Nb8Cu3NiAl12 [R-3m]
functional: PET-OMat-S (machine-learned potential)
θ$_D$ from the mean sound velocity: 550.6 K

InGa$_7$ [No. 139]
functional: PBEsol
θ$_D$ from the mean sound velocity: 161.0 K